| crystal | symmetry | system | functional | ε(0) | measured |
|---|---|---|---|---|---|
| La3YIn4S12 | #6 | - | DFT-PBEsol | 24.5 | - |
| B2PN | #122 | - | DFT (LDA) | 8.9 | - |
| LaGaOS2 | #57 | - | DFT (r2SCAN) | 22.4 | - |
| BeSiN2 | #122 | - | DFT-PBEsol | 8.8 | - |
| Sr3Sc2O6 | #139 | -1.2% biaxial strain in the (001) plane | DFT (r2SCAN) | 21.3 | - |
| SrCa3S4 | #123 | - | DFT (r2SCAN) | 11.4 | - |
| Al4InP3Se3 | #25 | - | r2SCAN+D3(BJ)-ATM | 9.2 | - |
| SrCa4CdSe6 | #12 | -3.6% biaxial strain in the (010) plane, other dimensions held | DFT (r2SCAN) | 12.9 | - |
| Na2TlInBr4 | #10 | - | DFT (r2SCAN) | 14.4 | - |
| B8 MgTe | - | - | DFT (r2SCAN) | 18.4 | MgTe (β, wurtzite, P63mc): static permittivity = 6.1 |
| Li2CaOTe | #123 | - | DFT-PBEsol | 23.8 | - |
| Ba2SiGeO6 | #4 | - | DFT-PBEsol | 14.0 | - |
| BaRaCaSeO6 | F-43m | - | r2SCAN+D3(BJ) | 14.6 | - |
| Y2S3 | #70 | - | DFT-PBEsol | 15.6 | - |
| double perovskite Ba2LuSbO6 | - | - | DFT-PBEsol | 24.3 | - |
| Be4Se3O | #215 | +2% uniaxial strain along [110], other dimensions held | DFT (r2SCAN) | 10.7 | - |